Compound & Symmetry & Functional & Remark & Calculated bandgap energy [eV] \\
\hline
Al$_3$Ru$_5$ & P-6m2 & HSE06 & - & 0.00 \\
Ir4Sb3AsTe4 & Cm & HSE06 & doubtful & 0.39 \\